{"compound": "orthorhombic BaCaZn₂", "space_group": "No. 26", "method": "r2SCAN", "5p-projected electron count per Ba site in the occupied bands": 6.0, "centre of gravity of the occupied Ba 5p states with respect to the Fermi energy [eV]": -14.25, "3d-projected electron count per Zn site in the occupied bands": 10, "centre of gravity of the occupied Zn 3d states with respect to the Fermi energy [eV]": -7.37}
{"compound": "hexagonal YPd₆As₄", "space_group": "No. 187", "method": "r2SCAN", "4p-projected electron count per As site in the occupied bands": 3.6, "centre of gravity of the occupied As 4p states with respect to the Fermi energy [eV]": -4.46}
{"compound": "orthorhombic Ti₂VB₄", "space_group": "No. 71", "method": "r2SCAN", "3d-projected electron count per Ti site in the occupied bands": 2.9, "centre of gravity of the occupied Ti 3d states with respect to the Fermi energy [eV]": -1.94, "3d-projected electron count per V site in the occupied bands": 3.8, "centre of gravity of the occupied V 3d states with respect to the Fermi energy [eV]": -2.69, "2p-projected electron count per B site in the occupied bands": 2.6, "centre of gravity of the occupied B 2p states with respect to the Fermi energy [eV]": -4.56}
{"compound": "monoclinic KAgMn₂Br₆", "space_group": "No. 15", "method": "r2SCAN+U+rVV10", "3p-projected electron count per K site in the occupied bands": 6.0, "centroid of the occupied K 3p PDOS (E_VBM = 0) [eV]": -12.26, "4d-projected electron count per Ag site in the occupied bands": 9.9, "centroid of the occupied Ag 4d PDOS (E_VBM = 0) [eV]": -1.97, "3d-projected electron count per Mn site in the occupied bands": 5.2, "centroid of the occupied Mn 3d PDOS (E_VBM = 0) [eV]": -3.38}
{"compound": "Sc3AlB4", "space_group": "Pmmm", "method": "r2SCAN", "3d-projected electron count per Sc site in the occupied bands": 1.9, "centre of gravity of the occupied Sc 3d states with respect to the Fermi energy [eV]": -2.25, "3p-projected electron count per Al site in the occupied bands": 2.3, "centre of gravity of the occupied Al 3p states with respect to the Fermi energy [eV]": -2.58, "2p-projected electron count per B site in the occupied bands": 2.6, "centre of gravity of the occupied B 2p states with respect to the Fermi energy [eV]": -3.52}
{"compound": "monoclinic Ti₄Fe₂In₅", "space_group": "No. 10", "method": "r2SCAN", "3d-projected electron count per Ti site in the occupied bands": 2.9, "centre of gravity of the occupied Ti 3d states with respect to the Fermi energy [eV]": -1.76, "3d-projected electron count per Fe site in the occupied bands": 6.8, "centre of gravity of the occupied Fe 3d states with respect to the Fermi energy [eV]": -2.27, "5s-projected electron count per In site in the occupied bands": 1.1, "centre of gravity of the occupied In 5s states with respect to the Fermi energy [eV]": -6.01}
{"compound": "Gd3BS6", "space_group": "Cmc21", "method": "r2SCAN", "5d-projected electron count per Gd site in the occupied bands": 1.7, "4f-projected electron count per Gd site in the occupied bands": 7.1, "centroid of the occupied Gd 4f PDOS (E_VBM = 0) [eV]": -4.31, "2p-projected electron count per B site in the occupied bands": 2.2, "3p-projected electron count per S site in the occupied bands": 4.6, "centroid of the occupied S 3p PDOS (E_VBM = 0) [eV]": -2.18}
{"compound": "cubic Ti₆AuIn", "space_group": "No. 200", "method": "r2SCAN", "3d-projected electron count per Ti site in the occupied bands": 3.0, "centre of gravity of the occupied Ti 3d states with respect to the Fermi energy [eV]": -1.10, "5d-projected electron count per Au site in the occupied bands": 9.4, "centre of gravity of the occupied Au 5d states with respect to the Fermi energy [eV]": -5.41, "5s-projected electron count per In site in the occupied bands": 1.2, "centre of gravity of the occupied In 5s states with respect to the Fermi energy [eV]": -6.47}
{"compound": "monoclinic Ti₆P₂O", "space_group": "No. 12", "method": "r2SCAN", "3d-projected electron count per Ti site in the occupied bands": 3.0, "centre of gravity of the occupied Ti 3d states with respect to the Fermi energy [eV]": -1.78, "3p-projected electron count per P site in the occupied bands": 3.8, "centre of gravity of the occupied P 3p states with respect to the Fermi energy [eV]": -4.48, "2p-projected electron count per O site in the occupied bands": 4.9, "centre of gravity of the occupied O 2p states with respect to the Fermi energy [eV]": -7.49}
{"compound": "orthorhombic TiNbB₄", "space_group": "No. 71", "method": "r2SCAN", "3d-projected electron count per Ti site in the occupied bands": 2.9, "centre of gravity of the occupied Ti 3d states with respect to the Fermi energy [eV]": -3.54, "4d-projected electron count per Nb site in the occupied bands": 4.1, "centre of gravity of the occupied Nb 4d states with respect to the Fermi energy [eV]": -4.56, "2p-projected electron count per B site in the occupied bands": 2.5, "centre of gravity of the occupied B 2p states with respect to the Fermi energy [eV]": -5.87}
{"compound": "monoclinic YSc₂ZrAs₄", "space_group": "No. 10", "method": "r2SCAN", "4d-projected electron count per Y site in the occupied bands": 2.1, "3d-projected electron count per Sc site in the occupied bands": 1.8, "centre of gravity of the occupied Sc 3d states with respect to the Fermi energy [eV]": -2.91, "4d-projected electron count per Zr site in the occupied bands": 2.9, "4s-projected electron count per As site in the occupied bands": 1.6, "centre of gravity of the occupied As 4s states with respect to the Fermi energy [eV]": -11.27}
{"compound": "Ba2La2MgTi3O12", "space_group": "R-3m", "method": "r2SCAN", "3d-projected electron count per Ti site in the occupied bands": 2.0, "centroid of the occupied Ti 3d PDOS (E_VBM = 0) [eV]": -3.08, "2p-projected electron count per O site in the occupied bands": 5.0, "centroid of the occupied O 2p PDOS (E_VBM = 0) [eV]": -2.01}
{"compound": "tetragonal Ca₈As₅S", "space_group": "No. 82", "method": "r2SCAN+rVV10", "4s-projected electron count per As site in the occupied bands": 1.8, "centre of gravity of the occupied As 4s states with respect to the Fermi energy [eV]": -9.35, "4p-projected electron count per As site in the occupied bands": 4.9, "centre of gravity of the occupied As 4p states with respect to the Fermi energy [eV]": -1.20, "3p-projected electron count per S site in the occupied bands": 5.4, "centre of gravity of the occupied S 3p states with respect to the Fermi energy [eV]": -2.97}
{"compound": "orthorhombic TiPd₂In₂", "space_group": "No. 59", "method": "r2SCAN", "3d-projected electron count per Ti site in the occupied bands": 2.7, "centre of gravity of the occupied Ti 3d states with respect to the Fermi energy [eV]": -1.83, "4d-projected electron count per Pd site in the occupied bands": 9.3, "centre of gravity of the occupied Pd 4d states with respect to the Fermi energy [eV]": -3.64, "5s-projected electron count per In site in the occupied bands": 1.1, "centre of gravity of the occupied In 5s states with respect to the Fermi energy [eV]": -5.87}
{"compound": "orthorhombic Ag₅Bi", "space_group": "No. 65", "method": "r2SCAN", "4d-projected electron count per Ag site in the occupied bands": 9.9, "centre of gravity of the occupied Ag 4d states with respect to the Fermi energy [eV]": -4.76, "6s-projected electron count per Bi site in the occupied bands": 1.9, "centre of gravity of the occupied Bi 6s states with respect to the Fermi energy [eV]": -11.08, "6p-projected electron count per Bi site in the occupied bands": 3.8, "centre of gravity of the occupied Bi 6p states with respect to the Fermi energy [eV]": -3.26}
{"compound": "rhombohedral CaLa₄Y₃S₈", "space_group": "No. 166", "method": "r2SCAN", "5d-projected electron count per La site in the occupied bands": 2.2, "4f-projected electron count per La site in the occupied bands": 0.2, "centre of gravity of the occupied La 4f states with respect to the Fermi energy [eV]": -2.54, "4d-projected electron count per Y site in the occupied bands": 2.0, "3p-projected electron count per S site in the occupied bands": 4.7, "centre of gravity of the occupied S 3p states with respect to the Fermi energy [eV]": -4.94}
{"compound": "monoclinic Tl₂TeO₂F₄", "space_group": "No. 12", "method": "r2SCAN+rVV10", "6s-projected electron count per Tl site in the occupied bands": 1.9, "centroid of the occupied Tl 6s PDOS (E_VBM = 0) [eV]": -2.29, "6p-projected electron count per Tl site in the occupied bands": 0.5, "centroid of the occupied Tl 6p PDOS (E_VBM = 0) [eV]": -3.42, "5s-projected electron count per Te site in the occupied bands": 0.7, "centroid of the occupied Te 5s PDOS (E_VBM = 0) [eV]": -9.83}
{"compound": "trigonal Na₂Li₂NiF₆", "space_group": "No. 162", "method": "r2SCAN+U", "3d-projected electron count per Ni site in the occupied bands": 8.1, "centroid of the occupied Ni 3d PDOS (E_VBM = 0) [eV]": -1.34, "2p-projected electron count per F site in the occupied bands": 5.8, "centroid of the occupied F 2p PDOS (E_VBM = 0) [eV]": -2.45}
{"compound": "tetragonal Pd₅AlTe", "space_group": "No. 123", "method": "r2SCAN", "4d-projected electron count per Pd site in the occupied bands": 9.3, "centre of gravity of the occupied Pd 4d states with respect to the Fermi energy [eV]": -3.33, "3p-projected electron count per Al site in the occupied bands": 1.9, "centre of gravity of the occupied Al 3p states with respect to the Fermi energy [eV]": -4.27, "5s-projected electron count per Te site in the occupied bands": 1.7, "centre of gravity of the occupied Te 5s states with respect to the Fermi energy [eV]": -13.02}
{"compound": "orthorhombic Sc₄Sb₃P", "space_group": "No. 65", "method": "r2SCAN", "3p-projected electron count per P site in the occupied bands": 4.2, "centre of gravity of the occupied P 3p states with respect to the Fermi energy [eV]": -2.87}
{"compound": "ZrGeTe3Se", "space_group": "Cmc21", "method": "r2SCAN+rVV10", "4d-projected electron count per Zr site in the occupied bands": 3.0, "centroid of the occupied Zr 4d PDOS (E_VBM = 0) [eV]": -2.69, "4s-projected electron count per Ge site in the occupied bands": 1.6, "centroid of the occupied Ge 4s PDOS (E_VBM = 0) [eV]": -8.26, "4p-projected electron count per Ge site in the occupied bands": 2.4, "5s-projected electron count per Te site in the occupied bands": 1.8}
{"compound": "tetragonal Sc₅Ni₂Pt", "space_group": "No. 140", "method": "r2SCAN", "3d-projected electron count per Sc site in the occupied bands": 1.8, "centre of gravity of the occupied Sc 3d states with respect to the Fermi energy [eV]": -1.84, "3d-projected electron count per Ni site in the occupied bands": 8.9, "centre of gravity of the occupied Ni 3d states with respect to the Fermi energy [eV]": -2.26, "5d-projected electron count per Pt site in the occupied bands": 9.0, "centre of gravity of the occupied Pt 5d states with respect to the Fermi energy [eV]": -4.02}
{"compound": "tetragonal Ba₅Sr₂Ta₃O₁₅", "space_group": "No. 79", "method": "r2SCAN", "5p-projected electron count per Ba site in the occupied bands": 5.9, "centre of gravity of the occupied Ba 5p states with respect to the Fermi energy [eV]": -10.54, "5d-projected electron count per Ta site in the occupied bands": 2.4, "centre of gravity of the occupied Ta 5d states with respect to the Fermi energy [eV]": -2.99, "2p-projected electron count per O site in the occupied bands": 5.1, "centre of gravity of the occupied O 2p states with respect to the Fermi energy [eV]": -1.60}
{"compound": "BaSr2RhIn", "space_group": "P4/mmm", "method": "r2SCAN", "5p-projected electron count per In site in the occupied bands": 3.0, "centre of gravity of the occupied In 5p states with respect to the Fermi energy [eV]": -1.40}
{"compound": "triclinic Cd₂FeNpO₆", "space_group": "No. 2", "method": "r2SCAN+U", "5f-projected electron count per Np site in the occupied bands": 3.6, "centroid of the occupied Np 5f PDOS (E_VBM = 0) [eV]": -2.95, "2p-projected electron count per O site in the occupied bands": 4.9, "centroid of the occupied O 2p PDOS (E_VBM = 0) [eV]": -3.85}
{"compound": "La2MgPd3Sn4", "space_group": "P-4m2", "method": "r2SCAN", "5s-projected electron count per Sn site in the occupied bands": 1.4, "centre of gravity of the occupied Sn 5s states with respect to the Fermi energy [eV]": -7.60, "5p-projected electron count per Sn site in the occupied bands": 2.9, "centre of gravity of the occupied Sn 5p states with respect to the Fermi energy [eV]": -2.65}
{"compound": "triclinic C₄H₁₆Br₃CeO₄", "space_group": "No. 2", "method": "r2SCAN+rVV10", "5d-projected electron count per Ce site in the occupied bands": 1.2, "centroid of the occupied Ce 5d PDOS (E_VBM = 0) [eV]": -4.35, "4f-projected electron count per Ce site in the occupied bands": 1.2, "centroid of the occupied Ce 4f PDOS (E_VBM = 0) [eV]": -0.23, "1s-projected electron count per H site in the occupied bands": 0.5, "centroid of the occupied H 1s PDOS (E_VBM = 0) [eV]": -6.37}
{"compound": "Li2VWO6", "space_group": "P1", "method": "r2SCAN+U", "3d-projected electron count per V site in the occupied bands": 2.9, "centroid of the occupied V 3d PDOS (E_VBM = 0) [eV]": -3.75, "5d-projected electron count per W site in the occupied bands": 3.0, "centroid of the occupied W 5d PDOS (E_VBM = 0) [eV]": -5.78, "2p-projected electron count per O site in the occupied bands": 4.9, "centroid of the occupied O 2p PDOS (E_VBM = 0) [eV]": -3.95}
{"compound": "tetragonal VPt₁₂Al₃", "space_group": "No. 123", "method": "r2SCAN", "3d-projected electron count per V site in the occupied bands": 3.7, "centre of gravity of the occupied V 3d states with respect to the Fermi energy [eV]": -2.37, "5d-projected electron count per Pt site in the occupied bands": 8.9, "centre of gravity of the occupied Pt 5d states with respect to the Fermi energy [eV]": -3.73, "3p-projected electron count per Al site in the occupied bands": 2.1, "centre of gravity of the occupied Al 3p states with respect to the Fermi energy [eV]": -5.08}
{"compound": "BiCuIrO5", "space_group": "P-1", "method": "r2SCAN+U", "6s-projected electron count per Bi site in the occupied bands": 1.7, "centre of gravity of the occupied Bi 6s states with respect to the Fermi energy [eV]": -9.60, "6p-projected electron count per Bi site in the occupied bands": 1.3, "centre of gravity of the occupied Bi 6p states with respect to the Fermi energy [eV]": -4.72, "3d-projected electron count per Cu site in the occupied bands": 9.2, "centre of gravity of the occupied Cu 3d states with respect to the Fermi energy [eV]": -4.20}
{"compound": "hcp YH₃", "space_group": "No. 185", "method": "r2SCAN", "4d-projected electron count per Y site in the occupied bands": 1.9, "centroid of the occupied Y 4d PDOS (E_VBM = 0) [eV]": -3.71, "1s-projected electron count per H site in the occupied bands": 1.2, "centroid of the occupied H 1s PDOS (E_VBM = 0) [eV]": -4.00}
{"compound": "orthorhombic Y₂Pd₃Ge₄", "space_group": "No. 64", "method": "r2SCAN", "4p-projected electron count per Ge site in the occupied bands": 2.8, "centre of gravity of the occupied Ge 4p states with respect to the Fermi energy [eV]": -3.31}